Calculated properties

We ran hybrid DFT (HSE06) on a complex of N incorporated on the O sublattice and antisite Ga on the Zn sublattice in monoclinic InGaZnO4 (P2/m, monoclinic) (Ga and Zn ordered in rows, charge +1, spin 1/2, on the O site with 2 Ga and 2 Zn at a mean 2.03 Å, about Cs symmetry, nucleus: Ga with 3 O at 1.86 to 1.91 Å and 1 N at 1.93 Å, part of the defect, 1.93 Å from the atom with the most spin) and found that its quadrupole coupling eQVzz/h of ⁶⁹Ga is 18.1 MHz, its field-gradient asymmetry η is 0.83, its net spin on the atom (in its Voronoi cell) is -0.006 electrons, its net s spin on the atom (in its PAW sphere) is -0.007 electrons, its net p spin on the atom (in its PAW sphere) is -0.009 electrons and its net d spin on the atom (in its PAW sphere) is 0.005 electrons.
We ran r2SCAN+rVV10 on the band of the O-H stretch of weakly hydrogen-bonded OH bonded to Si (one mode per cell) at the reacting site after the step O-H* + HfCp(NMe2)3 → O-Hf(C5H5)(NMe2)2* + HNMe2 on α-cristobalite SiO2(101) with 4.9 single silanols per nm² (1.6 nm² cell) (remark: such values missed their lab check in r2SCAN+rVV10; the product may have lower forms) and found that its harmonic wavenumber is 3718 cm-1 and its harmonic wavenumber with D in place of H is 2708 cm-1.